Formula; Space group; System; Method; Remark; Electron work function [eV]
monoclinic ScSeS; #4; (1 0 0) surface plane, 3.7 Å slab; WC; doubtful: the cell's symmetry or starting geometry may have kept it from a lower structure; 4.5
orthorhombic Ag2AsS3; #44; (0 1 0) surface plane, 22.8 Å slab; hybrid DFT (HSE06); -; 5.8
Zr2TiMoSe8; C2/m; sheet, 2 layers; DFT (LDA); -; 5.5
tetragonal SrAg2Al2; #139; (1 0 0) surface plane, 8.7 Å slab; HISS; -; 3.5
MnFeS3; P21/m; (010) surface, 11.3 Å film; DFT-PBEsol; doubtful; 5.3
orthorhombic Ti4Al; #74; (1 0 0) surface plane, 6.6 Å slab; hybrid DFT (HSE06); -; 4.3
Heusler NbNi2Ga; -; (1 1 0) surface plane, 8.4 Å slab; MS1; -; 4.3
tetragonal VNbO4; #88; (0 0 1) surface plane, 10.1 Å slab; DFT-PBEsol; -; 4.5